First-principles data

[DFT-r2SCAN] orthorhombic Cu2NiSiSe4 [#31] (remark: doubtful: it includes the strain energy of another functional's geometry): formation energy = -0.32 eV/atom
[DFT-r2SCAN] monoclinic ordered Mg0.5Zn0.5MoO4 [#3]: d_min(Mo–first shell) = 1.776 Å, largest Mo–ligand distance in the first coordination shell = 1.888 Å